Calculated properties

At the r2SCAN+rVV10 level, NaGe3N4 [Pbca] shows a cell volume per atom of 12.5 A^3/atom.
At the GGA-PBEsol level, Zr2MoN2 [#129] shows a formation enthalpy of -1.55 eV/atom.